Simulation summary

[PBEsol] Ni (nickel) in #225, isolated [110] wire in vacuum, 0.99 nm in diameter,, 18 atoms per repeat: N_broken/N_bulk for bonds no longer than 2.94 Å in the ideal cut = 22 %, share of atoms with fewer nearest neighbours than in the bulk (ideal cut) = 67 %
[r²SCAN] Al3Hf in #139, isolated [110] wire in vacuum, 0.56 nm in diameter,, D022 structure, 8 atoms per repeat, as Al6Hf2: N_broken/N_bulk for bonds no longer than 3.33 Å in the ideal cut = 46 %, share of atoms with fewer nearest neighbours than in the bulk (ideal cut) = 100 %
[r²SCAN] TaN (tantalum mononitride) in #225, isolated [100] wire in vacuum, 0.99 nm in diameter,, 32 atoms per repeat, as Ta16N16: N_broken/N_bulk for bonds no longer than 2.64 Å in the ideal cut = 17 %, share of atoms with fewer nearest neighbours than in the bulk (ideal cut) = 75 %
[r²SCAN] Ru2Al3 in #139, isolated [100] wire in vacuum, 0.63 nm in diameter,, 7 atoms per repeat, as Al4Ru3: N_broken/N_bulk for bonds no longer than 3.18 Å in the ideal cut = 41 %, share of atoms with fewer nearest neighbours than in the bulk (ideal cut) = 100 %
[r²SCAN] Re (rhenium) in #194, isolated [2-1-10] wire in vacuum, 0.64 nm in diameter,, 6 atoms per repeat: N_broken/N_bulk for bonds no longer than 3.29 Å in the ideal cut = 39 %, share of atoms with fewer nearest neighbours than in the bulk (ideal cut) = 100 %
[r²SCAN] PtAl2 (platinum dialuminide) in #225, isolated [100] wire in vacuum, 0.94 nm in diameter,, 24 atoms per repeat, as Al16Pt8: N_broken/N_bulk for bonds no longer than 3.07 Å in the ideal cut = 27 %, share of atoms with fewer nearest neighbours than in the bulk (ideal cut) = 75 %
[r²SCAN] W2N in I41/amd, free-standing 0.46 nm diameter [100] nanowire, 6 atoms per repeat, as W4N2: N_broken/N_bulk for bonds no longer than 2.53 Å in the ideal cut = 33 %, share of atoms with fewer nearest neighbours than in the bulk (ideal cut) = 67 %
[r²SCAN] Ni2Al3 in #164, isolated [10-10] wire in vacuum, 0.47 nm in diameter,, 9 atoms per repeat, as Al5Ni4: N_broken/N_bulk for bonds no longer than 2.91 Å in the ideal cut = 47 %, share of atoms with fewer nearest neighbours than in the bulk (ideal cut) = 100 %